First-principles data

compound; space group; system; method; remark; net spin moment [μB/atom]
antifluorite K2ReCl6; Fm-3m; -; PBEsol0; not the ground state; 0.33
Mn2AlB2 MAB phase; -; +1.2% biaxial strain parallel to (100); DFT (LDA); -; 0.17
AlVTa2O8; I-4; -; hybrid DFT (HSE06); -; 0.17
CoZr4N5; I4/m; AFM, alternating (110) planes; r2SCAN+rVV10; -; 0.00